Calculated properties

Sn2Ge2SSe3 in No. 6 / DFT (LDA) / computed energy gap 0.52 eV
SnGe3O8 in No. 12, +1% uniaxial deformation along [001], cell otherwise fixed / RPBE / computed energy gap 1.40 eV
orthorhombic tridymite (SiO2) in C2221, +2.4% biaxial strain in the (001) plane / HSE06@PBE / computed energy gap 7.24 eV; vs expt.: unstrained SiO2 (amorphous, fused silica): band gap = 8.9 eV
Cd2HgF6 in No. 164, +3% equibiaxial strain in (0001), other strain components zero / DFT (PBEsol) / computed energy gap 1.87 eV
NbGeC2 in No. 186, 6 GPa / AM05 / computed energy gap 0.00 eV
PdCd3 in No. 221, +3% uniaxial deformation along [001], cell otherwise fixed / PW91 / computed energy gap 0.00 eV
CsPbCl3 in R3m, +0.5% biaxial strain in the (0001) plane / DFT (r2SCAN) / computed energy gap 2.31 eV
K2SrH2Br2 in No. 123, 2 GPa / PBE+D3(BJ) / computed energy gap 2.83 eV
ZnGePAs in No. 24 / GLLB-SC / computed energy gap 1.07 eV
VAsCl in No. 38, -2.4% uniaxial deformation along [001], cell otherwise fixed / PBE+D3(BJ) / computed energy gap 0.00 eV
Al2PAs in No. 156, under biaxial strain of +3% in the (0001) plane / HSE06@PBE / computed energy gap 2.08 eV
KBiZr2O6 in No. 121, 4.5 GPa / rev-vdW-DF2 / computed energy gap 2.55 eV